Computed values

| Formula | Symmetry | System | Theory | Remark | Result |
|---|---|---|---|---|---|
| C2HfTi2(11-20) | R-3m, no. 166 | 9.4 Å slab | r²SCAN | - | surface energy 2.96 J/m² |
| Al2HgS4 | I-4, no. 82 | neutral Hg-on-S antisite (HgS), simulation box of 35 atoms | r²SCAN | - | net spin moment of the cell 2 μB; largest spin moment on one atom 0.189 μB |
| La4Mg3 | Cmmm, no. 65 | neutral Mg vacancy (VMg) (site 1 of 2), 28-atom cell, Mg-rich growth conditions | rMS-RPBEl | doubtful: it includes the strain energy of another functional's geometry | defect formation energy 0.83 eV |
| FInSe | C2/m, no. 12 | two-dimensional structure, 1-layer-thick film | DFT-LDA | - | energy of formation -1.44 eV per atom |
| AuCaGeLa | F-43m, no. 216 | neutral native Ge interstitial (Ge_i), simulation box of 32 atoms | HSE03 | - | density of states within about 0.4 eV of the Fermi level 0.308 states/eV per atom |
| Ti4Co7Ge6 | Im-3m | Bi substituting for Ge, 1 in 12 | MACE-MPA-0 (machine-learned potential) | - | substitution energy 2.05 eV |
| Si2Ti2W | P4/mbm, no. 127 | - | AM05 | - | density of states within about 0.4 eV of the Fermi level 0.469 states/eV per atom |
| YFe4As2 | P42/mnm | - | MS-PBEl | - | net moment 1.09 μB per atom |
| KNaPdSe2 | Cmc21 | (110) surface, 7.1 Å film | GGA-PBEsol | - | surface energy 0.79 J/m² |
| Mg4SSe4Zn | P1, no. 1 | - | PET-MAD-S 1.6 (machine-learned potential) | - | volume 24.8 Å³ per atom |
| As2CoLaNi(100) | I-4m2, no. 119 | 6.1 Å slab | HSE | - | net moment 0.38 μB per atom |
| Ga3La2Pt4Sc | P-4m2, no. 115 | neutral Pt-on-Ga antisite (PtGa) (8-fold site), vs. pure elements, 30 atoms/cell | r²SCAN | - | defect formation energy -0.03 eV |
| M'-type gadolinium orthotantalate | - | substitutional Co impurity at the Ta site (CoTa), site fraction 1/4 | r²SCAN | - | net spin moment of the cell 30 μB; largest spin moment on one atom 6.752 μB |
| LaCu4P3 | P4/mmm | neutral P-on-Cu antisite, 32-atom cell, from the pure elements | HSE | doubtful: it includes the strain energy of another functional's geometry | defect formation energy 0.95 eV |
| BeCl4Cu2 | I-42m, no. 121 | neutral native Cu interstitial (Cu_i), simulation box of 35 atoms | evGW@r2SCAN | doubtful | calculated widest gap near the Fermi level 2.147 eV |
| CGeSi2 | Pmc21, no. 26 | neutral Si vacancy (VSi) (site 4 of 4), simulation box of 32 atoms | GFN1-xTB (tight binding) | - | density of states within about 0.4 eV of the Fermi level 0.292 states/eV per atom |